Task: estimate the HISS result for oxygen vacancy with incorporated hydrogen near the interface between amorphous Al$_2$O$_3$ and the amorphous InGaZn$_4$O$_7$ beneath it (a-InGaZn$_4$O$_7$ side of interface 1, d = 1.0 Å) (remark: one site in one model; a lower structure may be missing; the passivant doesn't stay bonded at the defect; includes a wider rearrangement of the stack; its depth differs with its charge; not checked against measurements).
Answer: passivation reaction energy (negative if exothermic) exchanging atoms with H2 molecules (Fermi level at mid-gap of amorphous InGaZn4O7) -1.29 eV

Q: What does r²SCAN give for Sn on Ga's site with added H near the interface of amorphous Al2O3 on amorphous InGaZnO4 (2.5 Å into the amorphous InGaZnO4 from interface 1) (remark: one site in one model; includes a wider rearrangement of the stack; not checked against measurements)?
A: The passivation reaction energy (negative if exothermic) exchanging atoms with H2 molecules (Fermi level at mid-gap of amorphous InGaZnO4) is -1.53 eV.

Task: estimate the r²SCAN result for a Si dangling bond (backed by three Si, a model of the Pb1 centre) with added H near the interface of SiO$_2$/Si(001) interface (model 3) (1.1 Å deep in Si, measured from interface 1) (remark: one site in one model; a lower structure may be missing; the same calculation in HSE06 missed its lab check).
Answer: passivation reaction energy (negative if exothermic) exchanging atoms with H2 molecules (Fermi level at mid-gap of Si) -0.99 eV

Task: estimate the HSE result for Al replacing In, plus added H, near the interface of an amorphous HfO$_2$ layer on amorphous In$_2$O$_3$ (a-In$_2$O$_3$ side of interface 1, d = 6.7 Å) (remark: one site in one model; not checked against measurements).
Answer: passivation reaction energy (negative if exothermic) exchanging atoms with H2 molecules (Fermi level at mid-gap of amorphous In2O3) -2.23 eV

Q: What does r²SCAN give for V_O with added H near the a-SiO$_2$/a-InGaZnO$_4$ interface (model 2) (a-InGaZnO$_4$ side of interface 2, d = 0.5 Å) (remark: one site in one model; the defect moves or rebonds away from this site; a lower structure may be missing; the passivant doesn't stay bonded at the defect; includes a wider rearrangement of the stack; not checked against measurements)?
A: The passivation reaction energy (negative if exothermic) exchanging atoms with H2 molecules (Fermi level at mid-gap of amorphous InGaZnO4) is -0.49 eV.